Calculations on Ba2UMnS4O2 (I4/mmm) with optB88-vdW+U (remark: doubtful: it includes the strain energy of another functional's geometry) yield an energy relative to the composition-weighted average of Ba2UMnO6 and Ba2UMnS6 in their Fm-3m forms of -86.26 meV atom⁻¹.